At the r2SCAN level, tetragonal LaNi2SnP (100) (P4/nmm) (slab thickness = 8.5 Å) shows a computed electronic band gap of 0.00 eV.

At the sX-LDA level, Ga2SbAs (Cmmm) shows a computed electronic band gap of 0.43 eV. When GaAs0.5Sb0.5 (alloy, F-43m) is measured, the band gap is 0.81 eV.